DD-RSH-CAM gives a Br-on-F substitution in rutile magnesium fluoride a d_min(Br–Mg), q = +1 of 2.41 angstrom, a distance of the Br atom from the lattice site, charge +1 of 0.12 angstrom, a d_min(Br–Mg), q = 0 of 2.33 angstrom and a distance of the Br atom from the lattice site, charge 0 of 0.12 angstrom.